Computed values

According to HSE, rhombohedral AuSiAs (R3m) (remark: doubtful: it includes the strain energy of another functional's geometry) has a formation energy of -0.11 eV/atom.